When an In atom (bonded to 6 O at 2.09 to 2.45 Å) in InGaZnO$_4$ (amorphous, quench rate = 270 K/ps) (sample 4, generated by quenching, no defect introduced) is calculated with LAK on r2SCAN geometries (remark: such values missed their lab check, which had only other elements; a learned potential made the glass), the quadrupole coupling C_Q of ¹¹⁵In is 178 MHz.